{"compound": "the reaction RhCl(CO)2* + H* → Rh(CO)2* + HCl* on Al/Rh-terminated RhAl(110)", "method": "r²SCAN+rVV10//rev-vdW-DF2", "remark": "this method puts whole depositions too far uphill", "reaction energy relative to isolated adsorbed species, without coadsorbate interactions [eV]": 0.99}
{"compound": "β-Si3N4(0001) slab terminated by 6.0 NH2 and 6.0 NH per square nanometer of surface", "system": "Mo atom (in Cl4Mo; bonded to 4 Cl, and to N of the surface) of the adsorbed product of the step N-H* + MoCl5 → N-MoCl4* + HCl, coverage 0.67 × 10¹⁴ cm⁻²", "method": "HSE06 ΔSCF on r²SCAN+rVV10 geometries", "remark": "not checked against measurements; the product may have lower forms; about the mean of a spin-split line; functionals disagree widely; less sure for a transition metal in a compound", "core-level Mo 3d5/2 binding-energy shift (relative to Mo bonded to 6 C in gaseous hexacarbonylmolybdenum) [eV]": 0.05}
{"compound": "Nb at the Mo/TiN coincidence phase boundary, (110) plane of Mo against the Ti-terminated (111) plane of TiN", "system": "one impurity atom per 0.98 nm², near-coincidence match of 14:13 surface cells, in-plane rotation 0.8°, misfit accommodated by straining TiN 0.2% and -2.7%", "method": "RPBE", "remark": "the same calculation in r2SCAN missed its lab check; an idealized interface, with no sites tried inside the TiN", "effect of solute on work of separation, per solute atom, Rice-Wang (positive = cohesion-enhancing, negative = embrittling), TiN-side fracture surface carrying the solute [eV]": 1.69}
{"compound": "amorphous InGaZnO4 (cooled at 3 K/ps)", "system": "Zn atom (neighbours O at 1.93, 1.94 and 1.97 Å; H at 1.69 Å; nearest metal Zn at 2.79 Å; 1.69 Å from the defect) at an O vacancy holding one H (charge +1; as H on metal; the missing O was bonded to 1 In, 1 Ga and 1 Zn; nearest metals In at 1.7 Å, Ga at 2.1 Å, Zn at 2.2 Å, Zn at 2.8 Å and Ga at 3.0 Å)", "method": "r²SCAN ΔSCF", "remark": "not checked against measurements; a learned potential made the glass; without the cell's charged background, about 0.2 eV higher per unit of positive charge", "Zn 2p XPS binding energy shift vs. the mean over Zn atoms in the defect-free film [eV]": 0.15}
{"compound": "h-BN", "space_group": "P63/mmc", "system": "Fe on B's site, in the growth that favours it most, with chemical potentials relative to the elements of 0 eV for Fe and -1.77 eV for B", "method": "r²SCAN+rVV10 with HSE06 band edges", "remark": "not converged with the cell's size; an unsure finite-size correction; not checked against measurements", "E_f(q = +2, E_F = E_VBM) [eV]": 2.82}
{"compound": "chlorine-terminated m-HfO2(-111) with a Cl surface density of 9.2 nm⁻²", "system": "reaction Hf* + 4 Cl* + 3 C2H6(g) → Hf vacancy + HfCl(C2H5)3(g) + 3 HCl(g) at a top Hf atom (originally bonded to 4 O and 3 Cl), 1.31 nm² surface cell", "method": "rev-vdW-DF2//r²SCAN+rVV10", "remark": "r2SCAN+rVV10 missed its lab check on which materials etch; includes the strain of a crowded layer; may include a rearrangement of the surface", "overall energy of reaction per atom etched [eV]": 7.43}
{"compound": "gaseous LaHEt2", "system": "name: diethylhydridolanthanum", "method": "ωB97M-V without VV10//ωB97X-D3(BJ)", "μ [D]": 3.35}
{"compound": "a 5-atom Ag cluster on bare InP(110)", "system": "lowest form found, unreacted with the surface", "method": "DFT-PBEsol", "remark": "the same calculation in r2SCAN+rVV10 missed its lab check; an atom lies within the surface; may include a change of the surface itself; rests on an intact structure that is metastable against reacting with the surface; the flat form isn't level", "E_(N−1) + E_1 − E_N (adsorbed clusters and isolated adatom) [eV]": 0.01}
{"compound": "α-tellurium dioxide", "space_group": "P41212, no. 92", "system": "sodium-on-tellurium substitution", "method": "DD-RSH-CAM", "Na–O nearest-neighbour bond length for charge +1 [Å]": 2.23, "displacement of Na from the lattice site in charge state +1 [Å]": 0.29, "Na–O nearest-neighbour bond length for charge -1 [Å]": 2.23, "displacement of Na from the lattice site in charge state -1 [Å]": 0.18, "Na–O nearest-neighbour bond length for charge -3 [Å]": 2.20, "displacement of Na from the lattice site in charge state -3 [Å]": 0.19}
{"compound": "the aqueous cleavage of the Si-Cl bond of SiCl2(OH)-Cl by HF2⁻", "system": "3 further explicit waters, etchant at 1 mol/L, associative path", "method": "DLPNO-CCSD(T)/CBS//B3LYP-D4 plus ωB97M-V/SMD solvation", "remark": "this method missed its lab check", "free energy of the pre-reaction complex with respect to the isolated reactants at 25 °C [kJ mol⁻¹]": 24.7, "relative Gibbs energy of TS1 (Si-F bond forming and H transfer, 25 °C, separated reactants taken as zero) [kJ mol⁻¹]": 36.4, "G(adduct intermediate) − G(separated reactants) at 25 °C [kJ mol⁻¹]": -21.1, "free energy of the second transition state (Si–Cl bond breaking) relative to the isolated reactants at 25 °C [kJ mol⁻¹]": -13.9, "ΔG of the product complex vs. separated reactants (25 °C) [kJ mol⁻¹]": -74.5}
{"compound": "amorphous InGaZnO_x (In/Ga/Zn molar ratio 5/1/3)", "system": "Zn atom (bonded to 4 O; 2.64 Å from the defect) at interstitial H (charge -1; as a hydroxyl; nearest metals Zn at 2.4 Å, In at 2.6 Å, Zn at 2.6 Å, In at 2.7 Å and Zn at 2.9 Å)", "method": "HSE06 on r²SCAN geometries", "remark": "such values missed their lab check; a learned potential made the glass; it may ionize in a larger cell; metals trap two of the electrons, and in HSE06 such forms are almost never as stable as charge +1; includes a lasting rearrangement of the glass", "⁶⁷Zn quadrupole coupling constant (C_Q) [MHz]": 16.0}
{"compound": "bond scission of adsorbed NH2N that gives NH2* and N* on rhodium (111)", "method": "r²SCAN+rVV10//rev-vdW-DF2", "remark": "not checked against measurements; the slab's lower magnetic state isn't used", "reaction energy relative to isolated adsorbed species, without coadsorbate interactions [eV]": -1.26}
{"compound": "polar orthorhombic (Pca21) Hf0.5Zr0.5O2 with Fe on 6.25% of the cation sites and compensating vacancies on 1.56% of the O sites", "system": "no applied stress, one SQS realization with cell contents Hf15Zr15Fe2O63", "method": "DFT (LDA)", "remark": "not checked against measurements", "K_VRH [GPa]": 207, "shear modulus (Voigt–Reuss–Hill average) [GPa]": 102}
{"compound": "gas-phase dissociation SiMe2(NHSiMe3)⁻ → SiMe2⁻ + NHSiMe3", "method": "ωB97M-V//ωB97X-D3(BJ)", "remark": "not checked against measurements", "energy of dissociation at 0 K [eV]": 4.36}
{"compound": "amorphous InGaZnO_x (In/Ga/Zn molar ratio 3/1/2)", "system": "Ga atom (bonded to 5 O at 1.81 to 2.11 Å), pristine, quenched model 2", "method": "DFT-r2SCAN", "remark": "such values missed their lab check; a learned potential made the glass", "⁷¹Ga QCC (C_Q) [MHz]": -24.3, "EFG tensor asymmetry": 0.43}
{"compound": "Mg-Si co-doped wurtzite AlN with 12.5% Mg and 12.5% Si on the cation sites", "system": "no applied stress, one SQS realization with cell contents Al36Mg6Si6N48", "method": "DFT-r2SCAN", "remark": "the same calculation in r2SCAN+rVV10 missed its lab check", "ε_∞,⊥": 4.22, "electronic dielectric constant along [0001]": 4.41}
{"compound": "iridium monosilicide", "space_group": "Pnma, no. 62", "system": "free-standing [100] nanowire (d = 0.95 nm), 28 atoms/cell, cell formula Ir14Si14, 300 K, I ∥ wire axis, site-projected within atomic spheres", "method": "DFT-r2SCAN", "G_undercoordinated/G_total (ballistic) [%]": 89.0}
{"compound": "palladium monosilicide", "space_group": "Pnma, no. 62", "system": "0.2 at.% Si-rich", "method": "r²SCAN + dilute-defect thermodynamics", "remark": "this method missed its lab check on diffusion in compounds", "Q_eff (E_f + E_m) for diffusion via Si vacancies, ∥ a, 300 °C [eV]": 2.65, "effective activation energy for Pd interstitial-mediated diffusion along the a axis at 300 °C (formation + migration) [eV]": 4.36}
{"compound": "gaseous ReMe4", "system": "name: tetramethylrhenium", "method": "r²SCAN-D4//ωB97X-D3(BJ)", "remark": "not checked against measurements", "adiabatic ionisation energy [eV]": 5.87, "vertical electron affinity (VEA) [eV]": 0.33, "EA_ad [eV]": 0.58, "anion vertical electron detachment energy (VEDE) [eV]": 0.73}
{"compound": "BuOH adsorbed on Co(0001), with a full layer of H in fcc hollows", "system": "coverage 1.19 per nm², intact", "method": "r²SCAN+rVV10", "slab deformation energy [eV]": 0.01, "ΔE_def of the adsorbate [eV]": 0.02, "interaction energy of the deformed adsorbate and surface [eV]": -0.53, "adsorption energy contribution from nonlocal vdW correlation [eV]": -0.37}
{"compound": "amorphous In-Ga-Zn oxide (In:Ga:Zn = 4:2:3)", "system": "Zn atom (bonded to 4 O at 1.91 to 2.04 Å), defect-free, quenched sample 2", "method": "r²SCAN with semicore states", "remark": "such values missed their lab check; a learned potential made the glass", "⁶⁷Zn quadrupole coupling constant (C_Q) [MHz]": -19.2}
{"compound": "disilicon dinitride oxide", "space_group": "Cmc21, no. 36", "system": "vacancy–carbon complex (v_O–C_N), spin-1/2 center with charge +2 and roughly C1 symmetry", "method": "r²SCAN on HSE06 geometries", "total spin population on the C atoms [electrons]": 0.79, "total spin population on the N atoms [electrons]": 0.10, "total spin population on the O atoms [electrons]": 0.07, "total spin population on the Si atoms [electrons]": 0.04}
{"compound": "zinc-blende indium arsenide", "space_group": "F-43m, no. 216", "system": "zirconium-on-indium substitution, q = +1, defect density 1×10²⁰ cm⁻³, RTA at 300 K, without phonon-carrier scattering", "method": "HSE06 (partly with r²SCAN force constants) + T-matrix and Boltzmann transport", "remark": "the same calculation in r2SCAN missed its lab check on dopants that give free carriers; the defect's scattering is probably a little low", "frequency below which phonons carry 50% of the heat [THz]": 1.0, "cutoff phonon mean free path for 50% accumulation of κ_lat [nm]": 340}
{"compound": "gaseous Al(O2CH)2⁺", "system": "singlet, cation of: bis(formato)aluminium", "method": "ωB97X-D3(BJ)", "vibrational zero-point energy [eV]": 1.377}
{"compound": "amorphous ZrO2", "system": "reaction Zr-O + NH3 → Zr-NH2 + H-O of one molecule with one Zr-O bond, at one 2.03 Å bond picked for a low transition state, with the attacked Zr bonded to 7 O, and the leaving O to 3 Zr at angles of 106° and 110° to the bond, at the transition state", "method": "r²SCAN+rVV10", "remark": "a learned potential made the glass; other bonds change too; the attacked bond doesn't fully break", "atoms-in-molecules (AIM) charge on the Zr undergoing attack [e]": 2.64, "Bader charge q(O) of the leaving atom [e]": -1.31, "atoms-in-molecules (AIM) net charge of the molecule's nitrogen [e]": -1.41, "Bader charge on the transferred H atom [e]": 0.57}
{"compound": "hydrogenated amorphous silicon carbonitride (a-SiCN:H, 39 at.% H, Si36N22C28H54 cell)", "system": "reaction Si-H + HCl → Si-Cl + H2 of one molecule with one Si-H bond, at a 1.49 Å scissile bond chosen as representative, where the attacked silicon has 1 H, 2 N and 1 C ligands and the leaving hydrogen binds 1 Si", "method": "transition-state theory on r²SCAN+rVV10", "remark": "not checked against measurements; the glass is a bond-switching model; no tunnelling or back reaction", "log10(A/s⁻¹) at 900 °C (ZPE term included in A)": 13.8}
{"compound": "alpha-quartz silica", "system": "boron-on-silicon substitution, q = +1, S = 1, approximate C2 symmetry", "method": "DD-PBE0 on HSE06 geometries", "remark": "a lower, rearranged state exists; HSE06, which gave the structure, may spread the hole too far", "total spin population on the B atoms [electrons]": -0.04, "total spin population on the O atoms [electrons]": 2.06, "total spin population on the Si atoms [electrons]": -0.01}
{"compound": "hydrogen interstitial defect in amorphous In-Ga-Zn oxide of metal composition In:Ga:Zn = 2:1:2", "method": "DD-PBE0", "remark": "a learned potential made the glass; not checked against measurements; some of its traps are shallow in r2SCAN, and may ionise in a larger cell", "σ over samples of E(+1/-1), each charge state at its most stable site [eV]": 0.11}
{"compound": "oxygen interstitial defect in amorphous In-Ga-Zn oxide of metal composition In:Ga:Zn = 5:1:6", "system": "at a site where it rests at charge 0 as a peroxide ion, with O bonded to In at 2.20 Å, In at 2.28 Å, In at 2.55 Å, and O bonded to In at 2.23 Å, In at 2.28 Å, Zn at 2.40 Å", "method": "DD-PBE0", "remark": "a learned potential made the glass; not checked against measurements, and a related check on crystals missed; a single hole may be bound too weakly; one site in one model", "(0/-1) charge transition level below the CBM [eV]": 0.29, "(0/-1) charge transition level above the VBM [eV]": 2.68}
{"compound": "amorphous InGaZnO_x (In/Ga/Zn molar ratio 3/2/1)", "system": "In atom (bonded to 5 O at 2.07 to 2.19 Å), pristine, quenched model 1", "method": "r²SCAN with semicore states", "remark": "such values missed their lab check, which had only other elements; a learned potential made the glass", "¹¹⁵In C_Q [MHz]": 217}
{"compound": "charge-compensated Co-doped HfO2, space group Pbcn (No. 60), 6.25% cation-site doping, 3.12% of O sites vacant", "system": "no applied stress, one SQS realization with cell contents Hf30Co2O62", "method": "HSE06 on r²SCAN+rVV10 geometries", "remark": "not checked against measurements", "energy referenced to the polar Pca21 structure [meV per formula unit]": 31.0}
{"compound": "rocksalt MgO with 4 Mg replaced by Be in a supercell of 16 formula units", "system": "single SQS, relaxed to zero stress", "method": "HSE06 on r²SCAN+rVV10 geometries", "remark": "not checked against measurements", "total energy referenced to 0.75 NaCl-type MgO plus 0.25 wurtzite-type BeO [meV per formula unit]": 290.7}